Ti2CuSi4 (No. 63) was studied in DFT (r2SCAN), where its per-atom electron population of the occupied Ti(3d) states equals 3.2, its Ti 3d-band center vs. EF (occupied states) equals -2.15 eV, its per-atom electron population of the occupied Cu(3d) states equals 9.7, its Cu 3d-band center vs. EF (occupied states) equals -3.71 eV, its per-atom electron population of the occupied Si(3p) states equals 2.9 and its Si 3p-band center vs. EF (occupied states) equals -4.06 eV.
Sr2Ga3Al (P-6m2) was studied in DFT (r2SCAN), where its per-atom electron population of the occupied Ga(4s) states equals 1.1, its Ga 4s-band center vs. EF (occupied states) equals -6.43 eV, its per-atom electron population of the occupied Ga(4p) states equals 2.7, its Ga 4p-band center vs. EF (occupied states) equals -2.00 eV, its per-atom electron population of the occupied Al(3p) states equals 2.5 and its Al 3p-band center vs. EF (occupied states) equals -2.11 eV.
RaGd2Si3O10 (P21/m) was studied in DFT (r2SCAN), where its per-atom electron population of the occupied Gd(5d) states equals 1.1, its gadolinium 5d band centre (filled states only, valence band top at zero) equals -2.78 eV, its per-atom electron population of the occupied Gd(4f) states equals 7.1, its gadolinium 4f band centre (filled states only, valence band top at zero) equals -2.01 eV, its per-atom electron population of the occupied Si(3p) states equals 0.9 and its silicon 3p band centre (filled states only, valence band top at zero) equals -3.99 eV.
C10H5ClF2N2OS (No. 2) was studied in r2SCAN+rVV10, where its per-atom electron population of the occupied C(2p) states equals 2.5, its carbon 2p band centre (filled states only, valence band top at zero) equals -5.60 eV, its per-atom electron population of the occupied H(1s) states equals 0.6, its hydrogen 1s band centre (filled states only, valence band top at zero) equals -6.85 eV, its per-atom electron population of the occupied O(2p) states equals 4.6 and its oxygen 2p band centre (filled states only, valence band top at zero) equals -3.73 eV.
Within DFT (r2SCAN), BaAg(SeO4)2 (No. 2) is found to have a per-atom electron population of the occupied Ag(4d) states of 9.4, a silver 4d band centre (filled states only, valence band top at zero) of -2.50 eV, a per-atom electron population of the occupied Ba(5p) states of 6.0, a barium 5p band centre (filled states only, valence band top at zero) of -10.84 eV, a per-atom electron population of the occupied Se(4p) states of 1.4 and a selenium 4p band centre (filled states only, valence band top at zero) of -5.79 eV.
Within DFT (r2SCAN), WAl3 (No. 12) is found to have a per-atom electron population of the occupied W(5d) states of 5.5, a W 5d-band center vs. EF (occupied states) of -2.29 eV, a per-atom electron population of the occupied Al(3p) states of 2.1 and an Al 3p-band center vs. EF (occupied states) of -4.20 eV.
Within DFT (r2SCAN), TiCoPdSn (I-4m2) is found to have a per-atom electron population of the occupied Sn(5s) states of 1.3, a Sn 5s-band center vs. EF (occupied states) of -8.78 eV, a per-atom electron population of the occupied Sn(5p) states of 3.2 and a Sn 5p-band center vs. EF (occupied states) of -3.96 eV.
HgBeSe2 (No. 122) was studied in DFT (r2SCAN), where its per-atom electron population of the occupied Hg(5d) states equals 10, its mercury 5d band centre (filled states only, valence band top at zero) equals -6.46 eV, its per-atom electron population of the occupied Se(4p) states equals 4.6 and its selenium 4p band centre (filled states only, valence band top at zero) equals -2.56 eV.